[GGA-PBEsol] cubic SrTiO3 (space group Pm-3m), Sb substituting for Ti, 1 in 7: substitutional energy = 6.00 eV
[GGA-PBE] BN (space group F-43m), substitutional Al impurity at the B site, 1 in 27: substitutional energy = 2.53 eV
[AM05] CuAl2-type Ta2Ni, substitutional Zn impurity at the Ni site, 1 in 8 (remark: doubtful: it includes the strain energy of another functional's geometry): substitutional energy = 1.00 eV
[PBEsol+D3(BJ)] In4TeSe2S (space group P3m1), Bi substituting for Te, 1 in 4 (remark: doubtful: it includes the strain energy of another functional's geometry): substitutional energy = 1.08 eV
[PBE+D3(BJ)] Ga2Al3As4Sb (space group Cm), substitutional Zn impurity at the Ga site (next to 1 As and 3 Sb), 1 in 6 (remark: doubtful: it includes the strain energy of another functional's geometry): substitutional energy = 0.29 eV
[GGA-PBE] InGaPAs (space group P3m1), Pb substituting for In (next to 3 As and 1 P), 1 in 8 (remark: doubtful: it includes the strain energy of another functional's geometry): substitutional energy = 1.15 eV
[MACE-MPA-0 (machine-learned potential)] Hf4C3N (space group R-3m), substitutional P impurity at the C site (site 2 of 2), 1 in 12: substitutional energy = 1.06 eV
[GGA-PBEsol] W3GeSi5 (space group Fmm2), substitutional Zr impurity at the W site (next to 1 Ge and 9 Si), 1 in 9: substitutional energy = -0.07 eV
[SevenNet-l3i5 (machine-learned potential)] GeSi7 (space group Amm2), substitutional As impurity at the Ge site, 1 in 4: substitutional energy = 0.44 eV
[r²SCAN] Bi3SbTe6, Mn substituting for Bi (site 1 of 3) in a sheet, 1 in 6 (remark: doubtful: it includes the strain energy of another functional's geometry): substitutional energy = 0.01 eV
[GGA-PBEsol] strontium copper antimonide (SrCuSb) (space group P63/mmc), substitutional S impurity at the Sb site, 1 in 8 (remark: doubtful): substitutional energy = -0.13 eV
[PET-OMat-S (machine-learned potential)] Al4P2AsSb (space group R3m), substitutional Se impurity at the Sb site, 1 in 4: substitutional energy = -1.26 eV